First-principles data

formula  system  method  remark  ⁷¹Ga quadrupole coupling constant (C_Q) [MHz]
indium gallium oxide (amorphous, 1 In per 2 Ga)  Ga atom (bonded to 4 O; 3.70 Å from the defect) at interstitial H (charge -1; as a hydroxyl; nearest metals Ga at 2.5 Å, In at 2.7 Å, Ga at 2.8 Å, Ga at 3.0 Å and In at 3.1 Å)  HSE06 on r2SCAN geometries  such values missed their lab check; a learned potential made the glass; metals trap two of the electrons, and in HSE06 such forms are almost never as stable as charge +1; the sign means little, as η is near 1  -24.9